the aqueous cleavage of the Si-C bond of SiF3-CH2NH2 (a cluster model of a low-k film, as made or after a plasma) by F⁻, 3 further explicit waters, etchant at 1 mol/L, associative path / ωB97M-V/C-PCM//B3LYP-D4 (remark: this method missed its lab check) / ΔG_RC relative to isolated reactants (T = 25 °C) 42.2 kJ mol⁻¹ / Gibbs energy change from the separated reactants to the first intermediate (adduct) at 25 °C -40.5 kJ mol⁻¹ / Gibbs energy at 25 °C of the second transition state, where the silicon–fluorine bond forms, referenced to infinitely separated reactants -9.6 kJ mol⁻¹ / G_rel of intermediate 2 (adduct, 25 °C, reference: reactants at infinite separation) -43.8 kJ mol⁻¹ / Gibbs energy of the third transition state relative to the separated reactants (Si-C breaks and 3 H transfers, 25 °C) 63.6 kJ/mol / free energy of the product complex with respect to the isolated reactants at 25 °C -137.9 kJ mol⁻¹
aqueous Si(OSiH3)F2-OSiH3 + OH⁻ reaction (Si–O cleavage, SiO2 cluster model), 4 additional explicit water molecules, 1 M etchant, associative mechanism / ωB97M-V/C-PCM//B3LYP-D4 (remark: this method missed its lab check) / ΔG_RC relative to isolated reactants (T = 25 °C) 32.9 kJ mol⁻¹ / G(TS1) − G(separated reactants) for Si–O bond formation with H transfer at 25 °C 35.4 kJ mol⁻¹ / G_rel of the intermediate (adduct, 25 °C, separated reactants as reference) -53.4 kJ mol⁻¹ / ΔG‡(TS2) with respect to the separated reactants for Si–O bond scission at 25 °C 12.1 kJ mol⁻¹ / free energy of the product complex with respect to the isolated reactants at 25 °C -41.7 kJ mol⁻¹
the aqueous cleavage of the Si-N bond of SiF2-NH in the ring SiF2NH(SiH2NH) (a cluster model of silicon nitride) by F⁻, 3 further explicit waters, etchant at 1 mol/L, associative path / LC-ωPBE-D3(BJ)/SMD//B3LYP-D4 (remark: this method missed its lab check) / ΔG_RC relative to isolated reactants (T = 25 °C) 31.6 kJ mol⁻¹ / first transition-state free energy referenced to the reactants at infinite separation (silicon–fluorine bond formation, 25 °C) 36.9 kJ mol⁻¹ / Gibbs energy change from the separated reactants to the first intermediate (adduct) at 25 °C -7.5 kJ mol⁻¹ / relative free energy of the second transition structure (H transfer) at 25 °C, with the sum of the isolated reactants set to zero 7.3 kJ mol⁻¹ / G_rel of intermediate 2 (adduct, 25 °C, reference: reactants at infinite separation) 0.3 kJ mol⁻¹ / Gibbs free energy of the third intermediate (adduct) relative to the separated reactants at 25 °C -0.1 kJ mol⁻¹
Ge-Si bond oxidation in an aqueous medium with H2SO5 as the oxidizing agent (SiGe represented by a GeH(SiH3)2-SiH3 cluster), 3 additional explicit water molecules, 1 M preassociated etchant, single-step oxidation / r2SCAN-D4/SMD//B3LYP-D4 (remark: this method missed its lab check) / ΔG_RC relative to isolated reactants (T = 25 °C) 40.0 kJ mol⁻¹ / ΔG‡ relative to separated reactants for Ge-O bond formation, Si-O bond formation, Ge-Si bond breaking, O-O bond breaking and H transfer, 25 °C 74.9 kJ mol⁻¹ / free energy of the product complex with respect to the isolated reactants at 25 °C -392.4 kJ mol⁻¹
aqueous cleavage of the Si-H bond of Si(OSiH3)2(SiH3)-H (a cluster model of silicon's native oxide) by F⁻ with NH4⁺, 3 extra explicit H2O, [preassociated etchant] = 1 M, associative mechanism / LC-ωPBE-D3(BJ)/SMD//B3LYP-D4 (remark: this method missed its lab check) / ΔG_RC relative to isolated reactants (T = 25 °C) 23.6 kJ mol⁻¹ / first transition-state free energy referenced to the reactants at infinite separation (silicon–fluorine bond formation, 25 °C) 45.0 kJ mol⁻¹ / G_rel of the intermediate (adduct, 25 °C, separated reactants as reference) 29.0 kJ mol⁻¹ / Gibbs energy of the second transition state relative to the separated reactants (Si-N forms, Si-H breaks and H transfer, 25 °C) 67.0 kJ/mol / free energy of the product complex with respect to the isolated reactants at 25 °C -57.4 kJ mol⁻¹
the aqueous cleavage of the Al-O bond of Al(OH)2(H2O)-OSi(OH)3 (a cluster model of a silicate of Al) by HF, 3 further explicit waters, etchant at 1 mol/L, a path on which the metal first binds the new group / ωB97M-V/SMD//B3LYP-D4 (remark: this method missed its lab check; includes the metal's uptake of water; the metal may hold too few waters; forms with a further bridge, which can be much lower, were left out) / ΔG_RC relative to isolated reactants (T = 25 °C) -17.8 kJ mol⁻¹ / relative free energy of the second transition structure (H transfer) at 25 °C, with the sum of the isolated reactants set to zero -20.2 kJ mol⁻¹
hydrolytic cleavage of the germanium–selenium bond of the GeSe model compound GeH2(OH)-SeGeH3 by H3O⁺ in aqueous acid, 3 additional explicit water molecules, 1 M etchant, associative mechanism / ωB97M-V/C-PCM//B3LYP-D4 (remark: this method missed its lab check; probably too high, as the hydronium must stay beside the bond) / ΔG_RC relative to isolated reactants (T = 25 °C) 35.7 kJ mol⁻¹ / TS1 free energy relative to the separate reactants at 25 °C (4 H transfers) 128.5 kJ mol⁻¹ / ΔG(IM1) vs. separated reactants (bond intact, 25 °C) 121.6 kJ mol⁻¹ / G_rel of intermediate 2 (adduct, 25 °C, reference: reactants at infinite separation) 89.4 kJ mol⁻¹ / free energy of the product complex with respect to the isolated reactants at 25 °C 74.7 kJ mol⁻¹
aqueous cleavage of the Si-C bond of Si(OH)2-CH2 in the ring Si(OH)2CH2(SiH2CH2)2 (a cluster model of SiC or SiCO) by HF, 3 additional explicit water molecules, 1 M etchant, associative mechanism / r2SCAN-D4/SMD//B3LYP-D4 (remark: this method missed its lab check) / ΔG_RC relative to isolated reactants (T = 25 °C) 16.2 kJ mol⁻¹ / Gibbs energy change at 25 °C on going from the separated reactants to transition state 1 (Si-F formation accompanied by 2 H transfers) 82.8 kJ mol⁻¹ / G_rel of the intermediate (adduct, 25 °C, separated reactants as reference) 71.0 kJ mol⁻¹ / ΔG‡ of TS2 for Si–C cleavage with 2 H transfers at 25 °C, measured from the separated reactants 156.9 kJ mol⁻¹ / free energy of the product complex with respect to the isolated reactants at 25 °C -84.2 kJ mol⁻¹
the aqueous cleavage of the Hf-O bond of Hf(OH)3-OHf(OH)3 (a cluster model of HfO2) by F⁻, 6 further explicit waters, etchant at 1 mol/L, a path on which the metal first binds the new group / ωB97M-V/C-PCM//B3LYP-D4 (remark: this method missed its lab check; includes the metal's uptake of water; the metal may hold too few waters; forms with a further bridge, which can be much lower, were left out) / ΔG_RC relative to isolated reactants (T = 25 °C) -172.9 kJ mol⁻¹ / first transition-state free energy referenced to the reactants at infinite separation (hafnium–fluorine bond formation, 25 °C) -146.9 kJ mol⁻¹ / ΔG of the intermediate vs. separated reactants (bond intact, new ligand other than H2O on the metal, 25 °C) -206.5 kJ mol⁻¹ / ΔG‡(TS2) with respect to the separated reactants for Hf–O bond scission at 25 °C -159.4 kJ mol⁻¹ / free energy of the product complex with respect to the isolated reactants at 25 °C -201.6 kJ mol⁻¹
aqueous oxidation of the Si-Si bond of SiH(OH)-SiH2 in the ring SiH(OH)(SiH2)3 (a cluster model of amorphous silicon) by H2O2, explicit solvation by 3 extra waters, 1 molar etchant, oxidation in more than one elementary step / LC-ωPBE-D3(BJ)/SMD//B3LYP-D4 (remark: this method missed its lab check) / ΔG_RC relative to isolated reactants (T = 25 °C) 27.3 kJ mol⁻¹ / G_rel of the intermediate (adduct, 25 °C, separated reactants as reference) 69.6 kJ mol⁻¹ / relative free energy ΔG of transition state 2 (4 H transfers accompanying Si–O formation and rupture of Si–Si and O–O) at 25 °C with the separated reactants taken as zero 94.4 kJ mol⁻¹ / free energy of the product complex with respect to the isolated reactants at 25 °C -531.1 kJ mol⁻¹
H3PO4-induced splitting of WO2(OH)-OWO2OH (WO3 model cluster) at its W–O bond under aqueous conditions, explicit solvation by 4 further H2O, 1 mol dm⁻³ etchant, mechanism in which the metal first coordinates the new ligand / PBE0-D3(BJ)/SMD//B3LYP-D4 (remark: this method missed its lab check; includes the metal's uptake of water; the metal may hold too few waters; forms with a further bridge, which can be much lower, were left out) / ΔG_RC relative to isolated reactants (T = 25 °C) -38.7 kJ mol⁻¹ / Gibbs free energy of the first intermediate (bond intact, new non-water ligand on the metal) relative to the separated reactants at 25 °C -7.2 kJ mol⁻¹ / relative free energy of the second transition structure (H transfer) at 25 °C, with the sum of the isolated reactants set to zero -14.4 kJ mol⁻¹ / Gibbs free energy of the second intermediate (bond intact, new non-water ligand on the metal) relative to the separated reactants at 25 °C -32.0 kJ mol⁻¹ / TS3 free energy referenced to the free reactants (H transfer, 25 °C) -17.4 kJ mol⁻¹ / ΔG(separated reactants → Int3, 25 °C) with the bond unbroken and a new metal-bound group other than H₂O -21.1 kJ mol⁻¹
the aqueous cleavage of the Ga-O bond of GaCl2(H2O)-OGa(OH)2(H2O) (a cluster model of Ga2O3) by H3PO4, 3 further explicit waters, etchant at 1 mol/L, a path on which the metal first binds the new group / PBE0-D3(BJ)/SMD//B3LYP-D4 (remark: this method missed its lab check; includes the metal's uptake of water; the metal may hold too few waters; forms with a further bridge, which can be much lower, were left out) / ΔG_RC relative to isolated reactants (T = 25 °C) -8.7 kJ mol⁻¹ / first transition-state free energy referenced to the reactants at infinite separation (gallium–oxygen bond formation, 25 °C) 9.3 kJ mol⁻¹ / ΔG‡(TS2) with respect to the separated reactants for Ga–O bond scission at 25 °C -1.4 kJ mol⁻¹ / free energy of the product complex with respect to the isolated reactants at 25 °C -29.3 kJ mol⁻¹
Si(OSiH3)(OH)2-CH3 Si-C bond oxidation by H2O2/F⁻(aq), cluster model of low-k organosilicate glass, microsolvated by 3 additional waters, 1 M etchant with its components preassociated, oxidation via a stepwise route / LC-ωPBE-D3(BJ)/SMD//B3LYP-D4 (remark: this method missed its lab check) / ΔG_RC relative to isolated reactants (T = 25 °C) 8.6 kJ mol⁻¹ / G(TS1) − G(separated reactants) for Si–O bond formation with H transfer at 25 °C 78.2 kJ mol⁻¹ / G_rel of the intermediate (adduct, 25 °C, separated reactants as reference) 69.2 kJ mol⁻¹ / Gibbs energy of the second transition state relative to the separated reactants (C-O forms, Si-C breaks, O-O breaks and 2 H transfers, 25 °C) 177.5 kJ/mol / free energy of the product complex with respect to the isolated reactants at 25 °C -329.1 kJ mol⁻¹
the aqueous cleavage of the Ge-O bond of Ge(SiH3)3-OH (a cluster model of SiGe) by acid hydrolysis with H3O⁺, 3 further explicit waters, etchant at 1 mol/L, associative path / r2SCAN-D4/SMD//B3LYP-D4 (remark: this method missed its lab check) / ΔG_RC relative to isolated reactants (T = 25 °C) 20.9 kJ mol⁻¹ / G(TS1) − G(separated reactants) for Ge–O bond formation with H transfer at 25 °C 34.9 kJ mol⁻¹ / Gibbs free energy of TS2 (Ge–O bond cleavage with H transfer) relative to the separated reactants at 25 °C 31.4 kJ mol⁻¹ / free energy of the product complex with respect to the isolated reactants at 25 °C 19.3 kJ mol⁻¹
reaction in which HF2⁻ cleaves the Ge–N bond of GeF3-NH2, a model fragment of an oxidised germanium nitride surface, in an aqueous medium, 3 additional explicit water molecules, 1 M etchant, associative mechanism / LC-ωPBE-D3(BJ)/SMD//B3LYP-D4 (remark: this method missed its lab check) / ΔG_RC relative to isolated reactants (T = 25 °C) 30.7 kJ mol⁻¹ / Gibbs energy change from the separated reactants to the first intermediate (adduct) at 25 °C -9.9 kJ mol⁻¹ / free energy of the second transition state (2 hydrogen transfers) with respect to the isolated reactants at 25 °C -9.5 kJ mol⁻¹ / G_rel of intermediate 2 (adduct, 25 °C, reference: reactants at infinite separation) -21.1 kJ mol⁻¹ / ΔG(separated reactants → TS3) at 25 °C with 3 H transfers in TS3 -20.8 kJ mol⁻¹ / Gibbs free energy of the third intermediate (adduct) relative to the separated reactants at 25 °C -47.5 kJ mol⁻¹
wet OH⁻ etch of the Si-O bond of SiF3-OAl(OH)3⁻ (Al-silicate cluster), 3 additional explicit water molecules, 1 M etchant, associative mechanism / ωB97M-V/C-PCM//B3LYP-D4 (remark: this method missed its lab check; continuum solvation is poor at so high a charge; includes the metal's uptake of water; the metal may hold too few waters; forms with a further bridge, which can be much lower, were left out) / ΔG_RC relative to isolated reactants (T = 25 °C) 17.5 kJ mol⁻¹ / Gibbs energy change from the separated reactants to the first intermediate (adduct) at 25 °C 34.5 kJ mol⁻¹ / G_rel of intermediate 2 (adduct, 25 °C, reference: reactants at infinite separation) -44.9 kJ mol⁻¹ / ΔG(separated reactants → TS3) at 25 °C with 2 H transfers in TS3 19.0 kJ mol⁻¹ / Gibbs free energy of the third intermediate (adduct) relative to the separated reactants at 25 °C -0.6 kJ mol⁻¹ / free energy of the fourth transition state (forming the Si–O bond) with respect to the isolated reactants at 25 °C 21.4 kJ mol⁻¹
H3PO4-induced splitting of GeH(SiH3)2-OH (SiGe model cluster) at its Ge–O bond under aqueous conditions, 3 additional explicit water molecules, 1 M etchant, associative mechanism / r2SCAN-D4/SMD//B3LYP-D4 (remark: this method missed its lab check) / ΔG_RC relative to isolated reactants (T = 25 °C) 12.0 kJ mol⁻¹ / G(TS1) − G(separated reactants) for Ge–O bond formation with H transfer at 25 °C 39.3 kJ mol⁻¹ / G_rel of the intermediate (adduct, 25 °C, separated reactants as reference) 14.5 kJ mol⁻¹ / free energy of the product complex with respect to the isolated reactants at 25 °C -4.3 kJ mol⁻¹
aqueous cleavage of the Si-O bond of SiF-O at a bridgehead of the cage Si(OSiH2O)3SiH (a cluster model of SiO2) by HF with H3O⁺, 3 extra explicit H2O, [preassociated etchant] = 1 M, associative mechanism / ωB97M-V/C-PCM//B3LYP-D4 (remark: this method missed its lab check) / ΔG_RC relative to isolated reactants (T = 25 °C) 41.6 kJ mol⁻¹ / G(TS1) − G(separated reactants) for Si–F bond formation with H transfer at 25 °C 88.5 kJ mol⁻¹ / Gibbs energy change from the separated reactants to the first intermediate (adduct) at 25 °C 77.1 kJ mol⁻¹ / G_rel of intermediate 2 (adduct, 25 °C, reference: reactants at infinite separation) 53.4 kJ mol⁻¹ / free energy of the product complex with respect to the isolated reactants at 25 °C 15.2 kJ mol⁻¹
aqueous cleavage of the Si-Si bond of Si(OH)2-Si on an edge of a ten-atom cage cut from silicon and capped with H, as on a (100) face (a cluster model of silicon) by acid hydrolysis with H3O⁺, 1 M etchant, +3 explicit H2O, direct reaction, no adduct formed / r2SCAN-D4/SMD//B3LYP-D4 (remark: this method missed its lab check; probably too high, as the hydronium must stay beside the bond) / ΔG_RC relative to isolated reactants (T = 25 °C) 27.3 kJ mol⁻¹ / G_TS1 − ΣG(isolated reactants) at 25 °C (forming Si–O and breaking Si–Si with H transfer) 115.9 kJ mol⁻¹ / G(intermediate) − G(separated reactants) at 25 °C (bond broken, new group on the center) 106.4 kJ mol⁻¹ / free energy of the product complex with respect to the isolated reactants at 25 °C -43.3 kJ mol⁻¹
water attack on cluster-modeled TiO2 (TiF3-OTi(OH)3) with Ti-O bond rupture in aqueous solution, hydrolysis in pure water, 3 additional explicit water molecules / r2SCAN-D4/SMD//B3LYP-D4 (remark: this method missed its lab check; includes the metal's uptake of water; the metal may hold too few waters; forms with a further bridge, which can be much lower, were left out) / ΔG_RC relative to isolated reactants (T = 25 °C) -53.3 kJ mol⁻¹ / ΔG_TS relative to the free reactants for Ti–O bond scission at 25 °C -6.0 kJ mol⁻¹ / free energy of the product complex with respect to the isolated reactants at 25 °C -20.5 kJ mol⁻¹
aqueous oxidation of the Si(OH)-Si back bond at a corner site of an H-capped Si10 cluster modelling silicon (111), by ClO⁻, extra explicit H2O: 3, etchant: 1 mol/L, mechanism: one-step oxidation / LC-ωPBE-D3(BJ)/SMD//B3LYP-D4 (remark: this method missed its lab check) / ΔG_RC relative to isolated reactants (T = 25 °C) 15.0 kJ mol⁻¹ / Gibbs energy of the transition state relative to the separated reactants (2 Si-O bonds form, Si-Si breaks and O-Cl breaks, 25 °C) 47.5 kJ/mol / free energy of the product complex with respect to the isolated reactants at 25 °C -449.2 kJ mol⁻¹
the aqueous cleavage of the Si-O bond of Si(CH3)2(OH)-OSi(OH)3 (a cluster model of a low-k organosilicate) by HO2⁻ (keeping its O-O bond), 3 further explicit waters, etchant at 1 mol/L, associative path / PBE0-D3(BJ)/SMD//B3LYP-D4 (remark: this method missed its lab check) / ΔG_RC relative to isolated reactants (T = 25 °C) -23.8 kJ mol⁻¹ / G(TS1) − G(separated reactants) for Si–O bond formation with H transfer at 25 °C 43.1 kJ mol⁻¹ / G_rel of the intermediate (adduct, 25 °C, separated reactants as reference) 30.1 kJ mol⁻¹ / ΔG‡(TS2) with respect to the separated reactants for Si–O bond scission at 25 °C 49.5 kJ mol⁻¹ / free energy of the product complex with respect to the isolated reactants at 25 °C -4.2 kJ mol⁻¹
the aqueous cleavage of the In-O bond of In(OH)2(H2O)-OIn(OH)2(H2O) (a cluster model of In2O3) by HCl, 3 further explicit waters, etchant at 1 mol/L, its parts already together, a path on which the metal first binds the new group / PBE0-D3(BJ)/SMD//B3LYP-D4 (remark: this method missed its lab check; includes the metal's uptake of water; the metal may hold too few waters; forms with a further bridge, which can be much lower, were left out) / ΔG_RC relative to isolated reactants (T = 25 °C) -91.1 kJ mol⁻¹ / ΔG of the intermediate vs. separated reactants (bond intact, new ligand other than H2O on the metal, 25 °C) -106.2 kJ mol⁻¹ / ΔG‡(TS2) with respect to the separated reactants for In–O bond scission at 25 °C -80.0 kJ mol⁻¹
aqueous oxidation of the Si-H bond of Si-H at a corner of a ten-atom cage cut from silicon and capped with H, as on a (111) face (a cluster model of silicon) by ClO⁻, explicit solvation by 3 extra waters, 1 molar etchant, oxidation in more than one elementary step / LC-ωPBE-D3(BJ)/SMD//B3LYP-D4 (remark: this method missed its lab check) / ΔG_RC relative to isolated reactants (T = 25 °C) 40.3 kJ mol⁻¹ / first transition-state free energy referenced to the reactants at infinite separation (silicon–oxygen bond formation, 25 °C) 60.4 kJ mol⁻¹ / G_rel of the intermediate (adduct, 25 °C, separated reactants as reference) 56.2 kJ mol⁻¹ / Gibbs energy of the second transition state relative to the separated reactants, H–O forms, Si–H breaks and O–Cl breaks, 25 °C 122.9 kJ mol⁻¹ / free energy of the product complex with respect to the isolated reactants at 25 °C -359.4 kJ mol⁻¹
HF-induced splitting of Ga(OH)2(H2O)-AsH2 (GaAs model cluster) at its Ga–As bond under aqueous conditions, explicit solvation by 6 further H2O, 1 mol dm⁻³ etchant, mechanism in which the metal first coordinates the new ligand / ωB97M-V/SMD//B3LYP-D4 (remark: this method missed its lab check; includes the metal's uptake of water; the metal may hold too few waters) / ΔG_RC relative to isolated reactants (T = 25 °C) -19.1 kJ mol⁻¹ / first transition-state free energy referenced to the reactants at infinite separation (gallium–fluorine bond formation, 25 °C) 11.8 kJ mol⁻¹ / Gibbs free energy of the first intermediate (bond intact, new non-water ligand on the metal) relative to the separated reactants at 25 °C -28.8 kJ mol⁻¹ / free energy of the second transition state (2 hydrogen transfers) with respect to the isolated reactants at 25 °C 45.7 kJ mol⁻¹ / Gibbs free energy of the second intermediate (bond intact, new non-water ligand on the metal) relative to the separated reactants at 25 °C -3.3 kJ mol⁻¹ / free energy of the product complex with respect to the isolated reactants at 25 °C -24.5 kJ mol⁻¹
aqueous cleavage of the Si-H bond of Si(OH)-H on an edge of a ten-atom cage cut from silicon and capped with H, as on a (100) face (a cluster model of silicon) by acid hydrolysis with H3O⁺, 1 M etchant, +3 explicit H2O, direct reaction, no adduct formed / ωB97M-V/SMD//B3LYP-D4 (remark: this method missed its lab check; probably too high, as the hydronium must stay beside the bond) / ΔG_RC relative to isolated reactants (T = 25 °C) 28.0 kJ mol⁻¹ / Gibbs free energy of activation for Si–O bond formation, Si–H bond cleavage and H transfer at 25 °C relative to the separated reactants 117.6 kJ mol⁻¹ / free energy of the product complex with respect to the isolated reactants at 25 °C -36.1 kJ mol⁻¹
Hf-N bond breaking by aqueous HF etchant on surface-oxidized Hf nitride (surface cluster model HfF3-NH2), explicit solvation by 3 further H2O, 1 mol dm⁻³ etchant, mechanism in which the metal first coordinates the new ligand / ωB97M-V/C-PCM//B3LYP-D4 (remark: this method missed its lab check; includes the metal's uptake of water; the metal may hold too few waters) / ΔG_RC relative to isolated reactants (T = 25 °C) -188.5 kJ mol⁻¹ / G(TS1) − G(separated reactants) for Hf–F bond formation with H transfer at 25 °C -144.8 kJ mol⁻¹ / ΔG of the intermediate vs. separated reactants (bond intact, new ligand other than H2O on the metal, 25 °C) -225.4 kJ mol⁻¹ / ΔG‡(TS2) with respect to the separated reactants for Hf–N bond scission at 25 °C -183.9 kJ mol⁻¹ / free energy of the product complex with respect to the isolated reactants at 25 °C -237.3 kJ mol⁻¹
aqueous cleavage of the Si-N bond of Si(OPO(OH)2)(OH)2-NHSiH3 (a cluster model of nitride in phosphoric acid) by two HF, 3 extra explicit H2O, [preassociated etchant] = 1 M, associative mechanism / r2SCAN-D4/SMD//B3LYP-D4 (remark: this method missed its lab check) / ΔG_RC relative to isolated reactants (T = 25 °C) -18.4 kJ mol⁻¹ / first transition-state free energy referenced to the reactants at infinite separation (silicon–fluorine bond formation, 25 °C) 16.9 kJ mol⁻¹ / Gibbs energy change from the separated reactants to the first intermediate (adduct) at 25 °C -9.1 kJ mol⁻¹ / relative free energy of the second transition structure (H transfer) at 25 °C, with the sum of the isolated reactants set to zero -9.3 kJ mol⁻¹ / G_rel of intermediate 2 (adduct, 25 °C, reference: reactants at infinite separation) -53.9 kJ mol⁻¹ / Gibbs free energy change from the isolated reactants to transition state 3 (silicon–nitrogen bond scission) at 25 °C -34.9 kJ mol⁻¹
aqueous cleavage of the B-O bond of [BF3-OSiH3]⁻ (a cluster model of borosilicate glass) by water (helped by H3PO4), 1 M etchant, +3 explicit H2O, direct reaction, no adduct formed / ωB97M-V/SMD//B3LYP-D4 (remark: this method missed its lab check) / ΔG_RC relative to isolated reactants (T = 25 °C) 11.8 kJ mol⁻¹ / G_rel(TS) referenced to separated reactants, B-O bond making, B-O bond breaking plus H transfer, 25 °C 121.3 kJ mol⁻¹ / free energy of the product complex with respect to the isolated reactants at 25 °C 21.5 kJ mol⁻¹
HF-induced splitting of In(OH)F(H2O)-NHIn(OH)2(H2O) (InN model cluster) at its In–N bond under aqueous conditions, explicit solvation by 3 further H2O, 1 mol dm⁻³ etchant, mechanism in which the metal first coordinates the new ligand / LC-ωPBE-D3(BJ)/SMD//B3LYP-D4 (remark: this method missed its lab check; includes the metal's uptake of water; the metal may hold too few waters; forms with a further bridge, which can be much lower, were left out) / ΔG_RC relative to isolated reactants (T = 25 °C) -53.9 kJ mol⁻¹ / first transition-state free energy referenced to the reactants at infinite separation (indium–fluorine bond formation, 25 °C) -24.9 kJ mol⁻¹ / ΔG of the intermediate vs. separated reactants (bond intact, new ligand other than H2O on the metal, 25 °C) -64.8 kJ mol⁻¹ / free energy of the product complex with respect to the isolated reactants at 25 °C -72.1 kJ mol⁻¹
wet-etch scission of the Si-N bond in the silicon oxynitride cluster Si(OSiH3)3-NHSiH3 by HF plus H3PO4, 3 extra explicit H2O, [preassociated etchant] = 1 M, associative mechanism / LC-ωPBE-D3(BJ)/SMD//B3LYP-D4 (remark: this method missed its lab check) / ΔG_RC relative to isolated reactants (T = 25 °C) 22.2 kJ mol⁻¹ / Gibbs energy change at 25 °C on going from the separated reactants to transition state 1 (Si-F formation accompanied by 2 H transfers) 53.0 kJ mol⁻¹ / G_rel of the intermediate (adduct, 25 °C, separated reactants as reference) 3.6 kJ mol⁻¹ / ΔG‡(TS2) with respect to the separated reactants for Si–N bond scission at 25 °C 19.4 kJ mol⁻¹ / free energy of the product complex with respect to the isolated reactants at 25 °C -28.1 kJ mol⁻¹
Ga–O bond cleavage in Ga(OH)F(H2O)-OGa(OH)2(H2O) (a cluster model of Ga2O3) by H2O2 in aqueous solution with the reagent's O–O bond left intact, explicit solvation by 3 further H2O, 1 mol dm⁻³ etchant, mechanism in which the metal first coordinates the new ligand / PBE0-D3(BJ)/SMD//B3LYP-D4 (remark: this method missed its lab check; includes the metal's uptake of water; the metal may hold too few waters; forms with a further bridge, which can be much lower, were left out) / ΔG_RC relative to isolated reactants (T = 25 °C) -9.1 kJ mol⁻¹ / first transition-state free energy referenced to the reactants at infinite separation (gallium–oxygen bond formation, 25 °C) 14.9 kJ mol⁻¹ / Gibbs free energy of the first intermediate (bond intact, new non-water ligand on the metal) relative to the separated reactants at 25 °C 3.7 kJ mol⁻¹ / free energy of the second transition state (2 hydrogen transfers) with respect to the isolated reactants at 25 °C 14.5 kJ mol⁻¹ / Gibbs free energy of the second intermediate (bond intact, new non-water ligand on the metal) relative to the separated reactants at 25 °C -2.2 kJ mol⁻¹ / Gibbs free energy of TS3 (Ga-O bond cleavage and H transfer) relative to the separated reactants at 25 °C 25.4 kJ mol⁻¹